First-principles data

| Formula | Symmetry | Functional | Color coordinate L* | a* | Yellowness (b*) | CIELAB chroma |
|---|---|---|---|---|---|---|
| Ir4Ru5Nb4 | I4/m | r²SCAN | 83 | 1 | 0.00 | 1 |
| Al2ZnRh3 | P4/mmm | r²SCAN | 76 | 0.00 | 1 | 1 |
| ScAlSn | Cmcm | r²SCAN | 78 | 0.00 | -1 | 1 |
| Ga2Sc6CO | P4/mmm | r²SCAN | 77 | -1 | 0.00 | 1 |
| Au4Sc3Si2 | C2/m | r²SCAN | 76 | -1 | 4 | 4 |
| V3TaC | Pnma | r²SCAN | 78 | 1 | 3 | 3 |
| GaIr5Hf2B2 | P4/mbm | r²SCAN | 74 | 1 | 0.00 | 1 |
| Ba4Sb2F | I4/mmm | r2SCAN+rVV10 | 66 | -9 | 0.00 | 9 |
| Ti3Fe2Sn3 | P-62m | r²SCAN | 78 | -2 | 2 | 3 |
| TmNiSi2 | Cmcm | r²SCAN | 75 | -2 | 3 | 4 |
| Rh2CuZn3 | Cmmm | r²SCAN | 79 | 0.00 | 3 | 3 |
| Zn2Cu | Cmcm | r²SCAN | 76 | 28 | -8 | 29 |
| Hf5NbRh4 | P4/mmm | r²SCAN | 76 | 4 | 11 | 12 |
| Ca2CuZn3Ga4 | P-4m2 | r²SCAN | 80 | 8 | 5 | 10 |
| Pd6LuNaO8 | Pm-3 | r²SCAN | 64 | 11 | 0.00 | 11 |
| Hf4SnC2Bi | P-6m2 | r²SCAN | 76 | 1 | 1 | 1 |